First-principles data

Calculations on the step from cyclo[C(C(CH2)(CH3))CHCHC(CH3)CHCH]* and O* (initial state) to cyclo[C(C(CH)(CH3))CHCHC(CH3)CHCH]* and OH* (final state) on the Ru(0001) facet with harmonic transition-state theory on RPBE//rev-vdW-DF2 yield a log10 of the forward rate constant in s⁻¹ (200 °C, per site at unit coverages) of -2.0, a log10 of the forward rate constant in s⁻¹ (300 °C, per site at unit coverages) of 0.6, a log10 of the forward rate constant in s⁻¹ (400 °C, per site at unit coverages) of 2.5 and a log10 of the backward rate constant in s⁻¹ (300 °C, per site at unit coverages) of 4.1.